the gas-phase reaction ZnH2 → Zn + H2 by ωB97M(2)//PBE0-D3(BJ) (remark: not checked against measurements) → ΔrH(298 K) -7.1 kJ/mol